Computed values

PBEsol gives natroxalate (NaCO₂) (under uniaxial strain of +1% in the [010] direction, other dimensions fixed) (remark: doubtful) an orientationally averaged effective hole mass (harmonic average) of 5.754 m_0.
PBEsol predicts that In₂NAs (space group R3m) has a mean density of states in a window of roughly ±0.2 eV centred on EF of 0.198 states/eV per atom.